- an N dangling bond (backed by three Ga) near the interface of SiO2 on the polar faces of Al0.25Ga0.75N, 1.1 Å into the Al0.25Ga0.75N from interface 2, the N face, (000-1), of Al0.25Ga0.75N against SiO2: DFT-HSE06 (remark: one site in one model; shallow levels aren't counted; the defect moves or rebonds away from this site) stable charge with the Fermi level at the VBM of Al0.25Ga0.75N 1 e, stable charge with the Fermi level at the CBM of Al0.25Ga0.75N -1 e
- oxygen vacancy near the Al2O3/Al0.25Ga0.75N(0001) interface, 1.7 Å into amorphous Al2O3 from interface 2 (N face, (000-1), of Al0.25Ga0.75N), site bonded to 3 Al: DFT-r2SCAN (remark: one site in one model; shallow levels aren't counted; the defect moves or rebonds away from this site; a lower structure may be missing) stable charge with the Fermi level at the VBM of Al0.25Ga0.75N 2 e, stable charge with the Fermi level at the CBM of Al0.25Ga0.75N 0.00 e
- dangling bond of N3≡Si• type near the Si3N4 interface with both polar faces of Al0.25Ga0.75N, interface 2, Al0.25Ga0.75N (000-1) (N face)/amorphous Si3N4, d = 1.0 Å into the Si3N4: HISS (remark: one site in one model; shallow levels aren't counted) stable charge with the Fermi level at the VBM of Al0.25Ga0.75N 1 e, stable charge with the Fermi level at the CBM of Al0.25Ga0.75N -1 e